DFT results

Compound	Case	Functional	Remark	Result
unsupported 6-cation-layer Hf₀.₅Zr₀.₅O₂ (101) slab cleaved from the tetragonal P42/nmc phase	indexed on a 3.6 × 3.6 × 5.2 Å cell, Hf and Zr in alternate planes, bare, doped with 1 Ce for Hf per 45 Å² cell, dopants in the outermost cation layer	LDA on r²SCAN+rVV10 geometries	not checked against measurements	Ce incorporation energy per Ce (fluorite CeO₂ in, monoclinic HfO₂ out) -0.847 eV per Ce; change in the vacuum level difference across the slab relative to the undoped slab (surface closer to the dopants minus surface farther away) -0.36 eV
6-cation-layer unsupported (101) slab of anatase TiO₂ (space group I41/amd)	dopants in the surface cation layer: 1 Ce for Ti in a bare 2×1 cell of 39 Å²	one-shot HSE06 on r²SCAN+rVV10 orbitals and geometries	not checked against measurements	solution energy (taking up fluorite CeO2 and giving off rutile TiO2) 0.952 eV per Ce
isolated slab with 6 metal-atom layers built from bulk ferroelectric Pca21 ZrO₂ in the (001) orientation	polar axis c, 1×2 cell, 2 OH⁻ on the positive face and 2 H⁺ on the negative face, doped with 1 Ce for Zr per 53 Å² cell, dopants in the middle layers	r²SCAN on r²SCAN+rVV10 geometries	not checked against measurements	Ce incorporation energy per Ce (fluorite CeO₂ in, monoclinic ZrO₂ out) 0.378 eV per Ce